| Compound | Symmetry | Case | Method | Remark | Result | measured |
|---|---|---|---|---|---|---|
| Y2LuAu5 | Amm2 | - | HSE | - | calculated bandgap energy 0.00 eV | - |
| Sc3SiC | Pm-3m | Sn on the Si site, 1 in 8 | MACE-MPA-0 (machine-learned potential) | - | substitution energy E_sub -0.57 eV | - |
| VSn2PtS8 | Cm | 2D form, 1 layer | HSE06+D3(BJ) | - | largest local magnetic moment (spin contribution) 1.121 μ_B | - |
| ZnSe | Pmmn | (0 1 0) facet, 18.4 Å film | WC | - | E_vac − E_CBM 4.15 eV | ZnSe (cubic, F-43m): electron affinity 4.09 eV |
| MgSO4 | Pmn21 | Ag substituting for Mg, 1 in 4 | GGA-PBEsol | doubtful | total spin magnetic moment of the cell 0.500 μ_B; largest local magnetic moment (spin contribution) 0.237 μ_B | - |
| Ta3Mo | - | (100)-cut slab, about 9 Å thick ({110} on the underlying cubic axes) | GGA-PBEsol | - | mean density of states in a window of roughly ±0.2 eV centred on E_F 0.943 states/eV per atom | - |
| perovskite LiNiH3 | - | F on the H site, 1 in 24 | PBEsol+DMFT | - | largest persistent d-electron local moment in the paramagnet 0.065 μ_B; max. d-shell μ_inst 0.982 μ_B | - |
| Ti7PtC5 | Cm | far pair | r²SCAN | - | mean density of states in a window of roughly ±0.4 eV centred on E_F 0.523 states/eV per atom; defect pairing energy (negative when pairing is favourable) 1.058 eV | - |